Simulation summary

face-centered cubic Au(001) slab, 8.2-Å-thick slab
functional: RPBE
remark: doubtful: it includes the strain energy of another functional's geometry
E_surf: 0.56 J/m2
lab value: Au (fcc, Fm-3m): mean surface energy 1.4 J/m² (solid surface tension)

BaFe2S4(100) slab (I4/m), 10.9-Å-thick slab
functional: PET-OMat-S (machine-learned potential)
E_surf: 0.17 J/m2

VMoN2(11-20) slab (P-6m2), 4.2-Å-thick slab
functional: PBEsol
E_surf: 2.81 J/m2

Ga2AlPAs2 (Cm), (010) surface, 7.9 Å film
functional: PBEsol
E_surf: 0.77 J/m2

CdHgTe2 (P3m1), (11-20) surface, 4.6 Å film
functional: SevenNet-l3i5 (machine-learned potential)
E_surf: 0.08 J/m2

MoSi3C4 (P3m1), (11-20) surface, 7.7 Å film
functional: PET-MAD-S 1.6 (machine-learned potential)
E_surf: 2.49 J/m2

Mg5ZnO6 (Cmmm), (010) surface, 6.3 Å film
functional: rigid-ion Morse (force field)
E_surf: 1.10 J/m2

Re3Ir(100) slab (I4/mmm), 3.9-Å-thick slab
functional: r2SCAN+rVV10
remark: doubtful: it includes the strain energy of another functional's geometry
E_surf: 3.99 J/m2

RuNi2Si6(100) slab (I4/mmm), 5.8-Å-thick slab
functional: PBE
E_surf: 1.34 J/m2

ZrTiO4(001) slab (P2/c), 10.2-Å-thick slab
functional: rigid-ion Morse (force field)
E_surf: 1.44 J/m2

Hf3TiCN3(110) slab (P4mm), 4.5-Å-thick slab
functional: PBE
E_surf: 1.54 J/m2

CaTlScN2(11-20) slab (R3m), 3.4-Å-thick slab
functional: PBEsol
E_surf: 1.16 J/m2